First-principles data

HSE06 predicts that Rh2In3 in P-3m1 (-0.8% uniaxial strain along [0001]) (remark: without LO-TO splitting) has a top zone-centre optical mode of 199 cm⁻¹.

PET-MAD-S 1.6 (machine-learned potential) gives RbAgAlF6 in C2 a bulk modulus B_0 of 33 GPa.

r2SCAN+rVV10 gives ScCoNiB2 in I-4m2 a density of states N(E) averaged over approximately E_F ± 0.2 eV of 0.363 states/eV per atom, an orientationally averaged unscreened plasma frequency of 5.300 eV, a free-carrier plasma energy in the ab plane of 4.560 eV, an intraband plasma energy for polarisation parallel to the c axis of 6.534 eV, a ρ_0λ averaged over transport directions of 10.05 10⁻¹⁶ Ω m² and a resistivity–mean free path product in the basal plane of 13.16 10⁻¹⁶ Ω m².

PBEsol predicts that CaPtBN in P4/nmm has a ρ of 8.078 g/cm3, a mean NN distance of 1.841 Å, a unit cell dimension a of 3.749 Å, a unit cell dimension c of 7.606 Å and an average nearest-neighbor distance at the 4-coordinate Pt site of 2.251 Å.